Simulation summary

Task: estimate the r²SCAN result for Cd substituting for Zn in ZnV2O4 in I41/amd (1 in 4) (remark: not the ground state).
Answer: electronic density of states near the Fermi level (within about 0.4 eV) 0.398 states/eV per atom, spin polarisation in the vicinity of the Fermi level 99.94 %, net spin magnetic moment per cell 16 μ_B and maximum site-projected spin moment 1.668 μ_B